Computed values

| formula | symmetry | system | theory | remark | result |
|---|---|---|---|---|---|
| adlayer of dmpd on Ru(10-15) | - | 1.69 nm² cell, dmpd: 2,4-dimethylpentadienyl | RPBE//rev-vdW-DF2 | not checked against measurements; a forced packing, past saturation | average formation energy per adsorbate at a coverage of 3.0 nm⁻², relative to gas-phase CH4 and H2 8.03 eV |
| the aqueous cleavage of the Si-N bond of SiH(NH2)2-NHSiH3 (a cluster model of hydrogen-rich nitride or polysilazane) by water | - | 3 further explicit waters, in pure water, associative path | ωB97M-V/SMD//B3LYP-D4 | this method missed its lab check; the change with temperature is unreliable; ωB97M-V's Si-N barriers are far below those from measured etch rates | overall free-energy barrier ΔG‡ (80 °C, largest climb from the reactants or any earlier minimum) 83.6 kJ/mol; lg(k/s⁻¹) per bond from Eyring theory in pure H2O at 80 °C 0.5; overall free-energy barrier ΔG‡ (160 °C, largest climb from the reactants or any earlier minimum) 96.5 kJ/mol; lg(k/s⁻¹) per bond from Eyring theory in pure H2O at 160 °C 1.3 |
| gas-phase dissociation MoMe(CO)2 → Mo(CO)2 + CH3 | - | - | CCSD(T)//ωB97X-D3(BJ) | not checked against measurements; some of this molecule's thresholds have a large triples correction; a ground state's spin is unsure | energy required to break the bond at T = 0 K 2.58 eV |
| gas-phase dissociative ionization e⁻ + SnMe2F → SnMe2⁺ + F + 2 e⁻ | - | - | CCSD(T)//ωB97X-D3(BJ) | not checked against measurements | reaction threshold energy from thermochemistry at 0 K 11.78 eV |
| indium gallium zinc oxide (InGaZnO4) | P2/m, #10 | Zn-site Al complexed with an In-site vacancy, cation-ordered cell, minimum-energy defect configuration for every charge state | DD-r²SCAN | not checked against measurements | relaxation volume for q = -2, E_F at the VBM -4.1 Å³; relaxation volume (charge state -2, electron reservoir at the CBM) -11.5 Å³; dΔE_f/dε for (001) in-plane biaxial strain (positive in tension), q = -2, ε_F = 0 at the VBM 68 meV/%; formation energy change per unit tensile strain under [100] uniaxial stress, q = -2, E_F at the valence band maximum 44 meV/% |
| aqueous cleavage of the Si-O bond of Si(CH3)3-OSi(OH)3 (a cluster model of a silylated oxide or low-k film) by H2O2 (keeping its O-O bond) | - | with 3 extra explicit water molecules and 1 M etchant, via an associative route | r²SCAN-D4/SMD//B3LYP-D4 | this method missed its lab check | G(reactant complex) − G(separated reactants) at 25 °C 10.2 kJ/mol; relative Gibbs energy of the intermediate adduct (25 °C, separated reactants taken as zero) 124.7 kJ/mol; product-complex free energy at 25 °C, referenced to the free reactants 27.9 kJ/mol |
| amorphous Al2O3 with a surface fluorine density of 7.2 nm⁻² | - | surface O atom (bonded to 2 Al, and to Si of the adsorbate; 2.1 Å below the adsorbate-free surface's top heavy atom) beside reacted SiF4 (split into F3Si (on Al, F and O) and F (on Al)), at a coverage of 0.90/nm² | PBEsol ΔSCF on r²SCAN+rVV10 geometries | its lab check passed, but had no case like this; one small patch, and a learned potential made the glass; the surface is metastable, as it has a lower form; other products may be lower | O 1s core ionization energy (relative to the vacuum level of the surface with no adsorbate, calibrated using one experimental peak) 539.09 eV; O 1s core-level shift with respect to the substrate line 1.35 eV |
| first transition state in the aqueous oxidation of the Ge-Si bond of Ge(GeH3)2(OH)-SiH3 (a cluster model of SiGe) by HO2⁻ | - | 3 further explicit waters, etchant at 1 mol/L, multistep oxidation; at this point: Si-O forms | B3LYP-D4/C-PCM | - | distance between the central Ge and the leaving Si 2.402 Å; absolute value of the imaginary frequency 32 cm-1 |